When Cu(100) covered by NiSb2(010), fit 2 is calculated with r²SCAN+rVV10, the work of separation is 1.95 J/m2, the minimum interfacial distance is 2.52 Å and the contact potential difference Φ(NiSb2) − Φ(Cu) is 0.272 eV.